First-principles data

Q: What does r2SCAN+rVV10 give for MgGa2SeSTe2 in P1?
A: The volume is 27.6 Å³/atom.

Task: estimate the WC result for cubic Sc3FeO in No. 221 (-1.5% biaxial strain parallel to (111)).
Answer: density of states within about 0.2 eV of the Fermi level 1.159 states/eV per atom, spin polarisation near the Fermi level 17.61 % and largest spin moment on one atom 2.296 μB

Task: estimate the HISS+SOC result for tetragonal Zr2Al in No. 140.
Answer: volume 21.1 Å³/atom

Q: What does DFT (PBEsol) give for orthorhombic KNa2ZnH5 in No. 71 (-0.5% biaxial strain parallel to (001)) (remark: without LO-TO splitting)?
A: The highest zone-center phonon frequency is 1299 cm-1.

Q: What does hybrid DFT (HSE06) give for triclinic CoPt2Ni in No. 2?
A: The density of states within about 0.4 eV of the Fermi level is 0.313 states/eV per atom, the spin polarisation near the Fermi level is -9.63 % and the largest spin moment on one atom is 2.258 μB.

Task: estimate the DFT (LDA) result for rhombohedral Ba2SnPbO6 in No. 146 (remark: doubtful: it includes the strain energy of another functional's geometry).
Answer: energy of mixing from BaSnO3 and BaPbO3 in the R-3 structure 1.405 meV/atom

Task: estimate the PBEsol+DMFT result for tetragonal CrRh4 in No. 87 (+0.5% [100] uniaxial strain).
Answer: largest lasting moment of a d shell in the paramagnet 1.874 μB, largest instantaneous moment of a d shell 2.776 μB and mass enhancement of the quasiparticles 2.148

Q: What does WC give for chalcopyrite AgInSe2 in No. 122?
A: The highest zone-centre vibration of the computed cell is 207.0 cm⁻¹.

Q: What does PBEsol+D3(BJ) give for monoclinic Mg3CdHg2Se6 in No. 12?
A: The calculated smallest direct gap is 1.235 eV.

Task: estimate the PBEsol on HSE06 bands with spin–orbit coupling result for rhombohedral InAlN2 in No. 166 (external pressure of 2.5 GPa).
Answer: electron mobility at 300 K (mean over directions) 1020 cm²/(V s), electron mobility at 300 K (in the basal plane) 962.7 cm²/(V s), electron mobility at 300 K (along c) 1133 cm²/(V s), hole mobility at 300 K (mean over directions) 78.06 cm²/(V s), hole mobility at 300 K (in the basal plane) 55.10 cm²/(V s) and hole mobility at 300 K (along c) 124.0 cm²/(V s)

Q: What does SCAN+rVV10 give for MgSiF6 in Fm-3m?
A: The formation energy is -3.64 eV/atom.

Task: estimate the MN12-SX result for tetragonal AgBiOSe in No. 129 (+1.5% biaxial strain parallel to (110)).
Answer: calculated smallest direct gap 1.272 eV